Ni3TeO6 in R3 (-2% biaxial strain in the (0001) plane) was studied in PBEsol (remark: doubtful: the gap is so narrow that the bands may be inverted), where its electron effective mass equals 0.45 electron masses.
Within WC, rhombohedral CaAl₂ZrO₆ in R32 (under 4.5 GPa) is found to have an electron effective mass of 1.92 electron masses.
Pb3ZrHf2O9 in Cmmm was studied in r²SCAN (remark: doubtful), where its electron effective mass equals 0.29 electron masses.
Within PBEsol, trigonal TiSi₂C₃ in P3m1 (-2.25% equibiaxial strain in (0001), other strain components zero) is found to have an electron effective mass of 1.64 electron masses.
hexagonal ordered In₀.₅Ga₀.₅S in P6̄m2 was studied in r2SCAN+D3(BJ), where its electron effective mass equals 0.19 electron masses.
Within PBE, half-Heusler TiNiGe is found to have an electron effective mass of 0.93 electron masses.
rhombohedral ScIn₂AlO₆ in R3 was studied in LDA, where its electron effective mass equals 0.34 electron masses.
orthorhombic BrF₃ in Cmc2₁ was studied in rev-vdW-DF2, where its electron effective mass equals 1.46 electron masses.
Within PBEsol, monoclinic HfWO₅ in C2 is found to have an electron effective mass of 1.97 electron masses.
rhombohedral NaInCl₄ in R3̄m was studied in PBEsol+D3(BJ), where its electron effective mass equals 0.43 electron masses.
rhombohedral ordered In₀.₂₅Al₀.₇₅P in R3m (+1.5% equibiaxial strain in (101̄0)) was studied in WC, where its electron effective mass equals 0.34 electron masses.
trigonal ScCu₂InO₄ in P3̄m1 was studied in mBJ, where its electron effective mass equals 0.61 electron masses.
Within PBEsol, BaSrTi2O6 in P4/mmm is found to have an electron effective mass of 0.55 electron masses.
Within PBE+D3(BJ), tetragonal Sn₃MgO₄ in P4mm is found to have an electron effective mass of 0.42 electron masses.
Within rev-vdW-DF2, trigonal GeSc₄Te₇ in P3̄m1 is found to have an electron effective mass of 0.59 electron masses.
HfNiSn in F-43m (on the lattice of HfPdSn) was studied in LDA, where its electron effective mass equals 0.55 electron masses.
Na3SbS4 in I-43m was studied in PBE (remark: doubtful), where its electron effective mass equals 0.40 electron masses.
Within r²SCAN, hexagonal BiTeF in P6₃mc is found to have an electron effective mass of 0.28 electron masses.
Within LDA, MgInGaO4 in Imma is found to have an electron effective mass of 0.26 electron masses.
orthorhombic ordered Sn₀.₇₅Si₀.₂₅O₂ in Cmmm (+2% equibiaxial strain in (100)) was studied in BLYP, where its electron effective mass equals 0.19 electron masses.
Within PBE, orthorhombic ordered Sn₀.₇₅Ge₀.₂₅O₂ in Cmmm is found to have an electron effective mass of 0.17 electron masses.
Within GLLB-SC, defect chalcopyrite CdGa₂Te₄ in I4̄ is found to have an electron effective mass of 0.13 electron masses.
tetragonal Na₂CsScF₆ in I4/m was studied in PBEsol, where its electron effective mass equals 0.58 electron masses.
Within PBE, monoclinic SnGe₃Si₂N₈ in Pm ([001], [010] shear strain component = +1.5%) is found to have an electron effective mass of 0.30 electron masses.
Within vdW-DF-cx, rhombohedral InSbI₆ in R3 is found to have an electron effective mass of 0.88 electron masses.
trigonal BaSr₂Ti₃O₉ in P3̄m1 (+0.75% equibiaxial strain in (0001)) was studied in r²SCAN (remark: doubtful: the result may have an error that comes from the set-up or the analysis), where its electron effective mass equals 0.64 electron masses.
tetragonal Sr₂TiN₂F₂ in I4/mmm (under 10 GPa) was studied in LDA (remark: doubtful: the gap is so narrow that the bands may be inverted), where its electron effective mass equals 0.09 electron masses.
CuPt-ordered Ga2PAs in R3m was studied in rSCAN, where its electron effective mass equals 0.11 electron masses.
Within PBEsol, orthorhombic GaAl₂Sb₃ in Imm2 (+2.25% uniaxial strain parallel to [010]) (remark: doubtful) is found to have an electron effective mass of 0.16 electron masses.
KBiO2 in R-3m was studied in PBE+D3, where its electron effective mass equals 0.35 electron masses.
Within rev-vdW-DF2, orthorhombic Ba₂ScNbO₆ in Pmm2 (+1.2% equibiaxial strain in (010)) is found to have an electron effective mass of 1.01 electron masses.
Within LDA, layered LiNbO₂ (+3% equibiaxial strain in (0001)) (remark: doubtful) is found to have an electron effective mass of 0.69 electron masses.